r²SCAN+rVV10 run on MoSi2-type Ti₂Pd [No. 139], Sb_Pd center, site fraction 1/9 finished: density of states within about 0.4 eV of the Fermi energy = 0.767 states/eV per atom
DFT-LDA run on La₅As₄Bi [No. 166], Vac_La⁰ center (site 2 of 3), calculated in a cell of 40 atoms finished: density of states within about 0.4 eV of the Fermi energy = 0.384 states/eV per atom
DFT (PBEsol) run on Ta₂Co [No. 140], Ni_Ta center, site fraction 1/16 finished: density of states within about 0.4 eV of the Fermi energy = 0.906 states/eV per atom
HSE06 hybrid DFT run on V4Cr3Ir [P4/mmm], Hf substituting for V, 1 in 16 finished: density of states within about 0.4 eV of the Fermi energy = 0.464 states/eV per atom